[r²SCAN] MoP (#187), WC-type structure, in shear on (10-10) along [-12-10], other stresses relaxed: shear stress (true) at 1.4% applied shear strain = 1.70 GPa, shear stress (true) at 3.5% applied shear strain = 4.21 GPa, shear stress (true) at 7% applied shear strain = 8.15 GPa, shear stress (true) at 10.5% applied shear strain = 11.6 GPa, shear stress (true) at 14% applied shear strain = 14.4 GPa, shear stress (true) at 17.5% applied shear strain = 16.4 GPa